| crystal | space group | theory | remark | relative energy vs. the P-3m1 polymorph [meV/atom] |
|---|---|---|---|---|
| ordered Si0.5Sn0.5 | No. 194 | DFT-PBE | doubtful: it includes the strain energy of another functional's geometry | 151.0 |
| bismuth monoselenide (BiSe) | No. 14 | PBE+D4 | doubtful: it includes the strain energy of another functional's geometry | 149.5 |
| wurtzite copper(I) iodide | - | PBE+D2 | - | 9.53 |
| Au3In | No. 221 | DFT (LDA) | doubtful: it includes the strain energy of another functional's geometry | -114.7 |
| Na2NiO2 | No. 11 | PBE+U | doubtful: it includes the strain energy of another functional's geometry | -144.6 |
| CuAl3 | No. 221 | DFT-PBE | doubtful: it includes the strain energy of another functional's geometry | -11.10 |
| ScSe | F-43m | PET-MAD-S 1.6 (machine-learned potential) | doubtful: it includes the strain energy of another functional's geometry | 263.2 |
| BiTe | F-43m | GFN1-xTB (tight binding) | - | 820.8 |